Calculated properties

CoMo2Si2 (cobalt molybdenum silicide) (C2/m, No. 12) | PET-OMat-S (machine-learned potential) | ΔHf: -0.35 eV/atom
Cd-Sc-Ir compound CdSc4Ir2 (R-3m, No. 166) | HSE06 hybrid DFT | ΔHf: -0.80 eV/atom
La-Fe-Cu-Al compound LaFeCuAl5 (Imm2, No. 44) | HSE06 hybrid DFT | ΔHf: -0.24 eV/atom
HfGeO4 (P-4m2) | r2SCAN meta-GGA | ΔHf: -2.61 eV/atom
C3H5NSe2 (P-1, No. 2) | rVV10 | ΔHf: -0.01 eV/atom
Se2Br (C2/m) | rev-vdW-DF2 | ΔHf: -0.16 eV/atom
CrIr4 (I4/m) | SevenNet-l3i5 (machine-learned potential) | ΔHf: -0.19 eV/atom
Mg4AlSe5 (I4/mmm) | MS0 (remark: doubtful: it includes the strain energy of another functional's geometry) | ΔHf: -1.14 eV/atom
Ca-Zn-Hg compound Ca3Zn3Hg (Imm2, No. 44) | r2SCAN meta-GGA | ΔHf: -0.32 eV/atom
Fe2Ni9Si (iron nickel silicide) (P4/mmm, No. 123) | BEEF-vdW | ΔHf: -0.19 eV/atom
Co3Ga (Fm-3m) | LAK | ΔHf: -0.11 eV/atom
Hf3WO8 (hafnium tungsten oxide) (P-4m2, No. 115) | SCAN (remark: doubtful: it includes the strain energy of another functional's geometry) | ΔHf: -3.26 eV/atom
ZnBeSeTe (P3m1) | r2SCAN meta-GGA | ΔHf: -0.62 eV/atom
Sr2Au2AsSb (P-6m2, No. 187) | DFT (PBEsol) | ΔHf: -0.89 eV/atom
Gd3HfO (P-4m2) | MACE-MPA-0 (machine-learned potential) | ΔHf: -1.09 eV/atom
HfRuI6 (hafnium ruthenium iodide) (P-31m, No. 162) | DFT-LDA | ΔHf: -0.97 eV/atom